Simulation summary

hydroxylated monoclinic ZrO$_{2}$($\bar{1}$11) surface with a bridging OH density of 4.5 nm⁻², reaction O-Zr(NMe2)3* + OH → O-Zr(NMe2)2(OH)* + NMe2 (ligand's substitution by a radical; following O-H* + Zr(NMe2)4 → O-Zr(NMe2)3* + HNMe2; the grafted Zr is bonded to two O of the surface), 1.33 nm² cell / r2SCAN+rVV10 (remark: not checked against measurements) / reaction energy ΔE, separated reactants → separated products -1.92 eV
bare Ir(111), ordered monolayer of the phosphonic acid C11H25O4P (R-PO(OH)2 → RPO3H* + ½ H2, R = 11-hydroxyundecyl), 4.49 molecules per nm², 2 per cell / optB88-vdW on rev-vdW-DF2 geometries (remark: this kind of calculation missed its lab check; such changes were mostly too negative; noisy by about 0.05 eV) / overlayer-induced change in work function ΔW -2.99 eV
reaction Ru(chd)(CO)3* + O* → Ru(CO)3* + cyclo[CH(O)CH2CH2CHCHCH]* on Ru(0001), chd: 1,3-cyclohexadiene / harmonic transition-state theory on optB88-vdW//rev-vdW-DF2 (remark: the same calculation in rev-vdW-DF2 missed its lab check on barriers; a ligand is bound by another atom than usual; only an estimate, as no saddle converged) / lg(k$_{rev}$/s⁻¹) at 300 °C, site-normalised, unit coverages -4.3
monolayer PtSSe on monolayer HfS$_{2}$, Se-Pt-S from the bottom, in the stacking halfway between AbC AbC and AbC BcA, sites lettered from the bottom, anions in capitals, strained to a common lattice / DFT-LDA (remark: not checked against measurements) / energy difference ΔE from the AbC AbC configuration 30.68 meV per unit cell / interlayer distance between facing atomic planes 3.003 angstrom / dipole potential step (upper vacuum relative to lower vacuum) -597.4 mV
H interstitial in an amorphous In-Sn mixed oxide (In:Sn = 5:1 by moles of metal), 155-atom sample no. 6, Fermi level at the conduction band minimum, against ½H2 / HISS (remark: a learned potential made the glass; the activation energy is too high, to judge by measurements on In-Ga-Zn oxides) / E$_{f}$ + E$_{m}$ (lowest formation energy, long-range migration barrier), q = +1 0.03 eV
bare Al(111), O atom (in CO; bonded to C; O-C 1.14 Å) of the adsorbed product of the step Co(C5H5)(CO)* → Co(C5H5)* + CO* (earlier: CoCp(CO)2 dissociates at its bond to CO), coverage 0.91 per nm² / RPBE ΔSCF on r2SCAN+rVV10 geometries (remark: its lab check passed, but had no case like this; the product may have lower forms) / O 1s binding energy (referenced to the Fermi level, calibrated to one measured line) 532.59 eV
ordered Hf$_{0.5}$Zr$_{0.5}$O$_{2}$ (Pc), pair made of a Ga dopant on a Hf site and a Si dopant on a Hf site (Ga$_{Hf}$–Si$_{Hf}$), an ordered alloy, in its lowest form at each charge / r2SCAN meta-GGA (remark: not checked against measurements) / relaxation volume for q = -1, E$_{F}$ at the VBM 3.5 Å³ / charge-state -1 relaxation volume, Fermi level pinned to the conduction band edge 1.4 Å³ / biaxial strain coefficient of the formation energy ((001) plane, tensile strain positive) in charge state -1, Fermi energy at the valence-band maximum -134 meV/% / formation energy change per unit tensile strain under [100] uniaxial stress, q = -1, E$_{F}$ at the valence band maximum -89 meV/%
Si$_{40}$O$_{40}$N$_{18}$C$_{10}$H$_{14}$ model of amorphous SiOCN with 11 at.% hydrogen, reaction Si-O + H2S → Si-SH + H-O of one molecule with one Si-O bond, at one 1.68 Å bond picked for a low product, with the attacked Si bonded to 2 O, 1 N and 1 C, and the leaving O to 2 Si at an angle of 153° to the bond, in the product / r2SCAN+rVV10 (remark: the glass is a bond-switching model) / atoms-in-molecules (AIM) charge on the Si undergoing attack 2.90 e / Bader charge of the leaving oxygen -1.44 e / Bader charge on the S atom of the molecule -0.62 e / Bader charge on the transferred H atom 0.63 e
zincblende InP, pair made of a Si dopant on an In site and a P vacancy (Si$_{In}$–V$_{P}$), charge +1, spin 1/2, about Cs symmetry, nucleus: In with 4 P at 2.54 to 2.60 Å, 4.02 Å from the atom with the most spin / HSE06 hybrid DFT / site spin magnetisation (Voronoi-cell integration) 0.027 electrons / l = 0 projected spin population in the atom's PAW sphere 0.007 electrons / p-projected spin magnetization within the atom's PAW sphere 0.021 electrons / d-orbital spin population in the atom's PAW sphere 0.004 electrons
hexagonal La$_{2}$O$_{3}$(0001) hydroxylated to 10.0 OH groups/nm², Ta atom (in C6H18N3Ta; bonded to 3 N, and to 3 O of the surface) of the adsorbed product of the step O-H* + O-Ta(NMe2)4* → (O)2Ta(NMe2)3* + HNMe2 (earlier: Ta(NMe2)5 binds at O-H and loses NMe2 as HNMe2), coverage 0.83 per nm² / r2SCAN on r2SCAN+rVV10 geometries (remark: one of several forms of this termination; the surface is metastable, as it has a lower form; the product may have lower forms) / ground-state Bader charge of Ta 2.74 e
HF attack on a SiF$_{3}$-NHCH$_{3}$ cluster representing SiCN with Si–N bond rupture in aqueous medium, 3 further explicit waters, etchant at 1 mol/L, associative path / LC-ωPBE-D3(BJ)/SMD//B3LYP-D4 (remark: this method missed its lab check; ωB97M-V's Si-N barriers are far below those from measured etch rates) / effective activation Gibbs energy at 25 °C (maximum rise above the lowest preceding minimum, reactants included) 81.1 kJ/mol / common logarithm of the transition-state theory (TST) rate per bond per second in 1 molar etchant at 25 °C -1.4
pristine platinum (111) substrate, Si atom (in SiH3; bonded to 3 H, and to Pt of the surface) of the adsorbed product of the step SiH4 → SiH3* + H*, coverage 0.94 per nm² / r2SCAN+rVV10 (remark: the program warned about the relaxation's electronic state; the product may have lower forms) / silicon–hydrogen bond length 1.49 angstrom / adsorbate–surface Si–Pt bond length 2.31 angstrom / height relative to the topmost heavy atom of the surface before adsorption 2.4 angstrom
bare diamond(100) with an (2×1) reconstruction of symmetric dimers, C atom (in C2H5S; bonded to 2 H, C and S) of reacted EtSH (split into C2H5S (on C) and H (on C)), coverage 0.99 per nm² / PBEsol ΔSCF on r2SCAN+rVV10 geometries (remark: its lab check passed, but had no case like this; other products may be lower) / BE(C 1s) relative to E$_{vac}$ of the surface prior to adsorption (single-line experimental calibration) 290.57 eV / carbon 1s core-electron binding energy shift (ΔCEBE) from the same level in the substrate -0.50 eV
gas-phase dissociation P(OH)(OiPr)2⁺ → P(OH)(OiPr) + OiPr⁺ (rearranged) / ωB97M-V//ωB97X-D3(BJ) (remark: not checked against measurements) / D(0 K) 1.66 eV
reaction Ti(CH3C(CH3)O)* → Ti* + CH3C(CH3)O* on Si/Ti-terminated C54-TiSi2(131) (axes a < b < c) / optB88-vdW//rev-vdW-DF2 (remark: the same calculation in rev-vdW-DF2 missed its lab check) / E$_{TS}$ − E$_{IS}$, with the adsorbed reactant as initial state 1.33 eV
Si$_{28}$B$_{24}$N$_{54}$C$_{8}$H$_{10}$ model of amorphous SiBCN with 8 at.% hydrogen, reaction B-N + HBr → B-Br + H-N of one molecule with one B-N bond, at one 1.47 Å bond picked for a low product, with the attacked B bonded to 3 N, and the leaving N to 3 B at angles of 96° and 118° to the bond / r2SCAN+rVV10 (remark: the glass is a bond-switching model; this glass's gap and easiest reactions may be those of defects; the attacked bond doesn't fully break) / zero-point energy correction to the transition-state energy relative to the free gas and the empty glass -0.05 eV / ΔZPE of reaction (vs. free molecule + bare glass) 0.18 eV
gaseous InF3, name: indium trifluoride / G0W0@ωB97X-D3(BJ)//ωB97X-D3(BJ) (remark: not checked against measurements) / IE of occupied level 2, numbered from the top with degenerate levels merged 14.6 eV / IE of occupied level 3, numbered from the top with degenerate levels merged 15.1 eV / IE of occupied level 4, numbered from the top with degenerate levels merged 15.4 eV / IE of occupied level 5, numbered from the top with degenerate levels merged 16.9 eV / IE of occupied level 6, numbered from the top with degenerate levels merged 27.1 eV / IE of occupied level 7, numbered from the top with degenerate levels merged 35.9 eV
bare InAs(110), etch step (*As)2(*AsH)InF → the surface without it + InF(g) (InF leaving; once the site has reacted with 1 HF), 1.57 nm² cell / RPBE//r2SCAN+rVV10 (remark: not checked against measurements; it's only for a move to another site) / E$_{rxn}$ to the adsorbed product state 0.95 eV
reaction WOF$_{4}$* + Si* → WOF$_{3}$* + SiF* on Si-terminated tetragonal WSi$_{2}$(112) precovered with 14.5 Si per nm², 1.24 nm² cell / harmonic transition-state theory on r2SCAN+rVV10//rev-vdW-DF2 (remark: the same calculation in rev-vdW-DF2 missed its lab check on clean surfaces' barriers; an adsorbed state may be short-lived; the surface itself rearranges; the layer rearranges into a higher form than its reference, and a lower one may exist; the search may have missed a lower arrangement of the layer; may be too fast, as any rise to the separated fragments isn't counted) / common logarithm of the rate constant of the forward reaction in s⁻¹ per site, at 200 °C and unit coverages 1.2 / common logarithm of the rate constant of the forward reaction in s⁻¹ per site, at 300 °C and unit coverages 3.3 / common logarithm of the rate constant of the forward reaction in s⁻¹ per site, at 400 °C and unit coverages 4.7
gas-phase formation of SiHClI$_{2}$ and SiHCl$_{3}$ from SiH$_{2}$I$_{2}$ and SiCl$_{4}$ via ligand exchange / ωB97X-D3(BJ) / r(Si–Cl) for the bond formed in the first product 2.03 angstrom / Mayer's bond order for the new silicon-chlorine bond in the first-listed product 1.21 / q$_{Hirshfeld}$(Si) in product 1 0.25 e / length of the newly formed Si–H bond in the second product 1.47 angstrom / second-product Mayer bond order for the newly created Si–H bond 0.94 / q$_{Hirshfeld}$(Si) in product 2 0.35 e
V_Ga near the interface of Si$_{3}$N$_{4}$ on polar Al$_{0.25}$Ga$_{0.75}$N surfaces, 3.2 Å into the Al0.25Ga0.75N from interface 1, the metal face, (0001), of Al0.25Ga0.75N against Si3N4, at a site bonded to 4 N / HSE06 hybrid DFT (remark: one site in one model; the defect moves or rebonds away from this site; includes a wider rearrangement of the stack; a broken-symmetry spin state; this method missed its lab check) / U_eff = E(q+1) + E(q−1) − 2E(q) at q = +2 -0.25 eV / U_eff = E(q+1) + E(q−1) − 2E(q) at q = +1 0.03 eV
one Ta adatom on strained Ni(111) (ε$_{xx}$ = ε$_{yy}$ = +1.5%) / RPBE (remark: the same calculation in r2SCAN+rVV10 missed its lab check on metal adatoms) / adatom adsorption energy, E$_{ads}$ = E(slab+atom) − E(slab) − E(atom) -5.966 eV
cation–anion codoped Pca2₁ ZrO$_{2}$ (Sc on 6.25% of cation sites, Cl on 3.12% of anion sites), stress-free, one quasi-random Zr30Sc2O62Cl2 cell / HSE06 hybrid DFT (remark: not checked against measurements) / calculated E$_{gap}$ (counting any defect levels) 5.43 eV
orthorhombic Al$_{6}$Re (Cmcm), pair made of O at an interstitial site and an Al vacancy (O$_{i}$–V$_{Al}$), vacancy on the 8e Al site / r2SCAN meta-GGA (remark: not checked against measurements; probably only metastable against splitting into two defects) / formation energy relative to the most stable O site in the extreme Al-rich limit, where a native defect has zero formation energy 2.52 eV / formation energy relative to the most stable O site in the extreme Re-rich limit, where a native defect has zero formation energy 2.07 eV / formation energy relative to the most stable O site, at the midpoint of the chemical potential range 2.29 eV